Crystal & Space group & System & observed & Functional & Remark & Result \\
\hline
(100) AgI$_{2}$Rb surface & I$\bar{4}$m2, tetragonal & 4.5 Å thick & - & GGA-PBEsol & - & VBM depth below vacuum 5.3 eV \\
At$_{4}$CdSn & P2$_{1}$/m, monoclinic & - & - & v2-sregTM & - & hole conductivity effective mass (directional harmonic mean) 0.690 m₀ \\
Ba$_{2}$HIO & - & (100) thin film, roughly 12 angstroms thick, using the ordered phase's crystallographic axes & - & TASK & doubtful & theoretical smallest direct gap 4.636 eV \\
IrMn$_{5}$ & P$\bar{6}$2m, hexagonal & - & - & r²SCAN & - & a 4.378 Å; c 4.002 Å \\
S$_{2}$SeY$_{2}$ & Immm, orthorhombic & As substituting for S (AsS), 1 out of 14 & - & HSE06+SOC & - & total spin moment m$_{s}$ of the cell 0.933 Bohr magnetons; maximum spin magnetic moment on a single atom 0.305 Bohr magnetons; maximum absolute site-resolved orbital moment m$_{orb}$ 0.038 Bohr magnetons \\
Mg$_{2}$MnNi$_{3}$ & P6$_{3}$/mmc, hexagonal & - & - & r²SCAN & - & formation energy from the elements -0.2 eV atom⁻¹ \\
CdHg$_{3}$S$_{2}$Te$_{3}$Zn & Pm, monoclinic & - & - & Stillinger-Weber (force field) & - & speed of sound (shear waves, polycrystal) 1.584 km/s; Θ$_{D}$ (elastic) 173.2 K \\
(110) wurtzite-derived Mg$_{2}$N$_{3}$Sb surface & Cmc2$_{1}$, orthorhombic & 15.4 Å thick & - & HISS+SOC & - & theoretical electronic band gap 3.1 eV \\
Ag3SiTe4 & Pmn21 & (110) surface, 11.3 Å film & - & r²SCAN+SOC & doubtful: it includes the strain energy of another functional's geometry & specific surface energy 0.2 J m⁻² \\
As$_{2}$Au$_{3}$CsRb$_{2}$ & R$\bar{3}$m, rhombohedral & neutral missing As atom (VAs), 32-site supercell & - & TASK & - & maximum spin magnetic moment on a single atom 0.016 Bohr magnetons \\
Ge$_{4}$MoSi$_{4}$W$_{3}$ & Immm, orthorhombic & - & - & PET-OMat-S (machine-learned potential) & - & formation energy from the elements -0.1 eV atom⁻¹ \\
CaCo$_{4}$La & F$\bar{4}$3m, cubic & neutral antisite Ca on the La sublattice (CaLa), 24-site supercell & - & r²SCAN & - & density of states within about 0.4 eV of the Fermi energy 0.809 states/eV per atom; spin polarization near E$_{F}$ -62.75 %; total spin moment m$_{s}$ of the cell 20.06 Bohr magnetons; maximum spin magnetic moment on a single atom 1.690 Bohr magnetons \\
(11$\bar{2}$0) Cd$_{2}$In$_{2}$O$_{5}$ surface & R3m, rhombohedral & 3.5 Å thick & - & vdW-DF2 & - & CBM depth below vacuum 5.4 eV \\
(100) Al$_{2}$CaTe$_{4}$ surface & I422, tetragonal & 16.0 Å thick & - & sX-LDA & - & VBM depth below vacuum 6.1 eV \\
wurtzite silicon carbide & - & - & a = 3.082, c = 5.039 Å (α, hexagonal) & HSE & - & a 3.071 Å; c 5.036 Å \\
InIr$_{4}$Ti$_{3}$ & P4/mmm, tetragonal & neutral missing In atom (VIn), vs. pure elements, 32 atoms/cell & - & r²SCAN & - & defect formation enthalpy ΔH$_{f}$ 1.8 eV \\